First-principles data

Crystal  Space group  Functional  Electron effective mass [m_0]
RbTl₂TmCl₆  No. 148  r2SCAN+rVV10  0.95
C₁₈H₁₄Cl₄N₂O₆  No. 2  r2SCAN+rVV10  45.00
PtSnS₄  No. 10  r2SCAN+rVV10  0.60
ordered Ba₀.₈Sr₀.₂F₂  No. 87  DFT (r2SCAN)  0.53
Rb₂BO₃  No. 194  DFT (r2SCAN)  9.00
YAgPuS₄  No. 74  r2SCAN+rVV10  20.00
BaAs₂S₄  No. 14  r2SCAN+rVV10  1.30
SrCaMg₂Cl₈  No. 10  r2SCAN+rVV10  0.57
Tl₄Si₅O₁₂  No. 15  DFT (r2SCAN)  1.10
BaLa2PtO5  P4/mbm  DFT (r2SCAN)  0.79
BaZrSi₂O₇  No. 14  DFT (r2SCAN)  7.30
NaSm₃Ti₂Sb₂O₁₄  No. 12  DFT (r2SCAN)  2.20
Tl₂Ag₂ThS₄  No. 12  r2SCAN+rVV10  0.35
LiAgMgCl₄  No. 74  DFT (r2SCAN)  0.41
SeS2  C2  r2SCAN+rVV10  1.10
HfZrPd₂Sn₂  No. 6  DFT (r2SCAN)  0.57